Relaxed structures from a DFT study of SiFCH3 adsorbed on Si-terminated ZrSi2(021) (axes c < a < b)

They can include metastable forms and reference structures, such as a clean host or a free molecule. Learned potentials proposed many of the starting structures, and made any amorphous part.

A slab (CFH3Si37Zr18), relaxed in rev-vdW-DF2 with the first 30 atoms held:
60
Lattice="9.9472 0 0 -3.7619 9.2084 0 0 0 25" pbc="T T F"
Si 2.498 0.55 6
Si 4.559 3.619 6
Si 6.621 6.689 6
Si 7.399 1.712 6.352
Si -0.487 4.781 6.352
Si 1.575 7.851 6.352
Zr 9.669 0.187 7.045
Zr 1.783 3.256 7.045
Zr 3.845 6.326 7.045
Zr 4.782 1.242 7.301
Zr 6.844 4.311 7.301
Zr -1.041 7.381 7.301
Si -0.833 2.787 7.994
Si 1.229 5.856 7.994
Si 3.291 8.926 7.994
Si 2.007 0.879 8.345
Si 4.068 3.949 8.345
Si 6.13 7.018 8.345
Si 5.917 2.707 9.291
Si -1.969 5.777 9.291
Si 0.093 8.846 9.291
Si 8.756 0.8 9.642
Si 0.871 3.869 9.642
Si 2.932 6.939 9.642
Zr 3.141 2.345 10.335
Zr 5.202 5.414 10.335
Zr -2.683 8.484 10.335
Zr 6.14 0.33 10.591
Zr 8.202 3.4 10.591
Zr 0.316 6.469 10.591
Si 0.51 1.884 11.281
Si 2.572 4.954 11.298
Si 4.634 8.024 11.281
Si -2.474 6.102 11.645
Si -0.399 9.191 11.645
Si 5.4 3.054 11.667
Si 7.232 1.824 12.57
Si -0.653 4.882 12.59
Si 1.42 7.966 12.59
Si -3.566 9.077 12.92
Si 2.261 2.967 13.028
Si 4.294 5.993 13.028
Zr -1.229 7.507 13.577
Zr 4.556 1.397 13.655
Zr 6.615 4.463 13.655
Zr -0.41 2.48 13.838
Zr 3.734 8.65 13.838
Zr 1.662 5.565 13.884
Si 1.82 0.883 14.495
Si 6.056 7.19 14.495
Si 3.877 4.077 14.569
Si 7.03 1.959 14.9
Si -0.874 5.022 14.927
Si 1.206 8.118 14.927
Si -3.09 8.757 16.144
F 9.411 0.359 16.892
H -1.211 7.506 17.201
C -2.076 8.076 17.567
H -2.699 7.415 18.189
H -1.713 8.903 18.198

A slab (CFH3Si37Zr18), relaxed in rev-vdW-DF2 with the first 30 atoms held:
60
Lattice="9.9472 0 0 -3.7619 9.2084 0 0 0 25" pbc="T T F"
Si 2.498 0.55 6
Si 4.559 3.619 6
Si 6.621 6.689 6
Si 7.399 1.712 6.352
Si -0.487 4.781 6.352
Si 1.575 7.851 6.352
Zr 9.669 0.187 7.045
Zr 1.783 3.256 7.045
Zr 3.845 6.326 7.045
Zr 4.782 1.242 7.301
Zr 6.844 4.311 7.301
Zr -1.041 7.381 7.301
Si -0.833 2.787 7.994
Si 1.229 5.856 7.994
Si 3.291 8.926 7.994
Si 2.007 0.879 8.345
Si 4.068 3.949 8.345
Si 6.13 7.018 8.345
Si 5.917 2.707 9.291
Si -1.969 5.777 9.291
Si 0.093 8.846 9.291
Si 8.756 0.8 9.642
Si 0.871 3.869 9.642
Si 2.932 6.939 9.642
Zr 3.141 2.345 10.335
Zr 5.202 5.414 10.335
Zr -2.683 8.484 10.335
Zr 6.14 0.33 10.591
Zr 8.202 3.4 10.591
Zr 0.316 6.469 10.591
Si 0.509 1.885 11.297
Si 2.573 4.954 11.282
Si 4.634 8.022 11.282
Si 5.409 3.04 11.647
Si -2.469 6.121 11.647
Si -0.424 9.194 11.668
Si 7.226 1.82 12.591
Si -0.652 4.9 12.591
Si 1.41 7.962 12.568
Si 4.314 6.011 12.927
Si 2.224 2.92 13.018
Si -3.562 9.115 13.018
Zr 6.643 4.447 13.594
Zr 4.549 1.397 13.653
Zr -1.273 7.538 13.653
Zr 1.666 5.578 13.833
Zr 3.713 8.626 13.833
Zr -0.407 2.5 13.886
Si 3.966 4.119 14.494
Si 5.935 7.049 14.493
Si 1.812 1.011 14.566
Si 7.008 1.956 14.931
Si -0.86 5.051 14.931
Si 1.205 8.099 14.897
Si 4.944 5.589 16.148
F 6.123 4.798 16.969
H 3.036 6.864 17.143
C 3.892 6.297 17.53
H 3.524 5.471 18.159
H 4.514 6.961 18.15

A slab (CFH3Si37Zr18), relaxed in rev-vdW-DF2 with the first 30 atoms held:
60
Lattice="9.9472 0 0 -3.7619 9.2084 0 0 0 25" pbc="T T F"
Si 2.498 0.55 6
Si 4.559 3.619 6
Si 6.621 6.689 6
Si 7.399 1.712 6.352
Si -0.487 4.781 6.352
Si 1.575 7.851 6.352
Zr 9.669 0.187 7.045
Zr 1.783 3.256 7.045
Zr 3.845 6.326 7.045
Zr 4.782 1.242 7.301
Zr 6.844 4.311 7.301
Zr -1.041 7.381 7.301
Si -0.833 2.787 7.994
Si 1.229 5.856 7.994
Si 3.291 8.926 7.994
Si 2.007 0.879 8.345
Si 4.068 3.949 8.345
Si 6.13 7.018 8.345
Si 5.917 2.707 9.291
Si -1.969 5.777 9.291
Si 0.093 8.846 9.291
Si 8.756 0.8 9.642
Si 0.871 3.869 9.642
Si 2.932 6.939 9.642
Zr 3.141 2.345 10.335
Zr 5.202 5.414 10.335
Zr -2.683 8.484 10.335
Zr 6.14 0.33 10.591
Zr 8.202 3.4 10.591
Zr 0.316 6.469 10.591
Si 0.507 1.882 11.279
Si 2.583 4.945 11.301
Si 4.633 8.023 11.28
Si -2.476 6.134 11.649
Si -0.432 9.182 11.649
Si 5.394 3.057 11.663
Si -0.641 4.904 12.577
Si 1.399 7.954 12.578
Si 7.197 1.844 12.655
Si 2.266 2.914 13.014
Si 4.349 6.016 13.003
Si -3.577 9.08 12.986
Zr 4.531 1.358 13.604
Zr 6.653 4.511 13.588
Zr -1.276 7.54 13.637
Zr -0.395 2.499 13.873
Zr 1.665 5.567 13.86
Zr 3.723 8.623 13.86
Si 1.793 0.991 14.527
Si 3.875 4.071 14.505
Si 5.945 7.157 14.524
Si -0.846 5.037 14.912
Si 1.205 8.093 14.918
Si 7.038 1.945 15.038
Si 5.181 2.993 16.146
F 4.343 1.876 17.001
H 6.465 4.953 17.021
C 5.835 4.167 17.46
H 4.985 4.64 17.976
H 6.428 3.599 18.193

A slab (CFH3Si37Zr18), relaxed in rev-vdW-DF2 with the first 30 atoms held:
60
Lattice="9.9472 0 0 -3.7619 9.2084 0 0 0 25" pbc="T T F"
Si 2.498 0.55 6
Si 4.559 3.619 6
Si 6.621 6.689 6
Si 7.399 1.712 6.352
Si -0.487 4.781 6.352
Si 1.575 7.851 6.352
Zr 9.669 0.187 7.045
Zr 1.783 3.256 7.045
Zr 3.845 6.326 7.045
Zr 4.782 1.242 7.301
Zr 6.844 4.311 7.301
Zr -1.041 7.381 7.301
Si -0.833 2.787 7.994
Si 1.229 5.856 7.994
Si 3.291 8.926 7.994
Si 2.007 0.879 8.345
Si 4.068 3.949 8.345
Si 6.13 7.018 8.345
Si 5.917 2.707 9.291
Si -1.969 5.777 9.291
Si 0.093 8.846 9.291
Si 8.756 0.8 9.642
Si 0.871 3.869 9.642
Si 2.932 6.939 9.642
Zr 3.141 2.345 10.335
Zr 5.202 5.414 10.335
Zr -2.683 8.484 10.335
Zr 6.14 0.33 10.591
Zr 8.202 3.4 10.591
Zr 0.316 6.469 10.591
Si 0.513 1.887 11.274
Si 2.571 4.951 11.278
Si 4.638 8.022 11.256
Si 5.395 3.058 11.661
Si -2.471 6.115 11.66
Si -0.429 9.196 11.662
Si 7.222 1.845 12.59
Si -0.652 4.894 12.599
Si 1.384 7.965 12.594
Si 2.26 2.936 12.987
Si 4.329 6.01 13.023
Si -3.564 9.065 13.032
Zr 4.559 1.394 13.641
Zr 6.63 4.441 13.648
Zr -1.24 7.529 13.653
Zr 3.701 8.649 13.817
Zr -0.387 2.483 13.859
Zr 1.681 5.557 13.87
Si 1.836 1.026 14.525
Si 3.872 4.052 14.523
Si 6.033 7.081 14.493
Si 7.02 1.948 14.934
Si -0.857 5.028 14.934
Si 1.213 8.117 14.938
Si 4.676 7.938 16.29
H 0.035 0.492 17.107
F 4.008 6.697 17.11
C 5.595 8.932 17.585
H 8.632 0.223 18.247
H 6.233 8.277 18.198
